Computed values

| Crystal | Case | Method | Remark | Isotropic HFCC of titanium-47 [MHz] |
|---|---|---|---|---|
| rutile TiO₂ | Al–H complex (Al_Ti–Hᵢ), charge -1, spin 1/2, about C1 symmetry, nucleus: Ti with 6 O at 1.97 to 2.04 Å, with the most spin | r2SCAN on HSE06 geometries | hardly checked against measurements for such a metal; much of the isotropic part may be the PAW potential's error; the orbital term is left out, and may be large; in a test radical the isotropic part was over 25% off the all-electron value | 8.30 |